1. AsCa6NSb2 [#225]: HSE06+D3(BJ) (remark: doubtful: it includes the strain energy of another functional's geometry) energy of mixing from Ca3NSb and Ca3AsSb in the Pm-3m structure -14.69 meV/atom